Calculated properties

formula, case, functional, remark, activation barrier with respect to the separately adsorbed reactants [eV]
reaction CH2* + O* → CH* + OH* on the Mo(321) surface, -, rev-vdW-DF2, this method missed its lab check, 0.95
reaction CH3C(CH)CHC(CH3)CH2O* + O* → CH3C(C)CHC(CH3)CH2O* + OH* on the Ru(0001) surface, -, r²SCAN+rVV10//rev-vdW-DF2, the same calculation in rev-vdW-DF2 missed its lab check, 1.56
reaction cod* + O* → cyclo[CCH2CH2CHCHCH2CH2CH]* + OH* on Ir(211), "cod: 1,5-cyclooctadiene", rev-vdW-DF2, this method missed its lab check, 1.58
reaction HCOOH* + Cl* → HCOO* + HCl* on the Rh(211) surface, -, RPBE//rev-vdW-DF2, freeing the products takes more than this barrier; a reactant or product has no intact minimum, 1.00